DFT results

Task: estimate the MACE-MPA-0 (machine-learned potential) result for CoGa2 [P4/mmm] (-1% biaxial strain in the (110) plane).
Answer: strain energy per atom 2.025 meV/atom and mean biaxial stress (tension positive) -2.229 GPa

Task: estimate the PET-MAD-S 1.6 (machine-learned potential) result for tetragonal WSrO₄ (-0.8% uniaxial strain parallel to [110]).
Answer: strain energy per atom 0.306 meV/atom and σ_uniaxial (tensile > 0) -0.833 GPa

Task: estimate the GFN1-xTB (tight binding) result for trigonal ordered WS₀.₇₅Se₁.₂₅ [P3m1] (ε_biax = +1.2% in the (0001) plane) (remark: doubtful: it relaxed to a cell whose proportions differ from the given one's by over 8%).
Answer: strain energy per atom 3.419 meV/atom and mean biaxial stress (tension positive) 2.485 GPa

Task: estimate the DFT (r2SCAN) result for hexagonal AlScCO [P6₃mc] (uniaxial strain ∥ [11̄00]: +1.6%, transverse dimensions constant).
Answer: strain energy per atom 3.076 meV/atom and σ_uniaxial (tensile > 0) 5.497 GPa

Q: What does EAM (force field) give for B2 AlNi [Pm3̄m] (shear strain of +6.75% between the [001] and [110] directions)?
A: The strain energy per atom is 19.74 meV/atom and the shear stress τ is 8.242 GPa.

Task: estimate the DFT-PBEsol result for β-cristobalite-type GeO₂ [I4̄2d] (ε_biax = +1% in the (001) plane).
Answer: strain energy per atom 0.167 meV/atom and mean biaxial stress (tension positive) 0.312 GPa

Q: What does EAM (force field) give for orthorhombic Au₂Pd₃Zr [Cmmm] (ε_biax = -1% in the (001) plane)?
A: The strain energy per atom is 0.570 meV/atom and the mean biaxial stress (tension positive) is -0.548 GPa.

Q: What does CHGNet 0.3.0 (machine-learned potential) give for tetragonal MgLi₂GeTe₄ [I4̄] (ε_biax = +1% in the (001) plane)?
A: The strain energy per atom is 0.203 meV/atom and the mean biaxial stress (tension positive) is 0.099 GPa.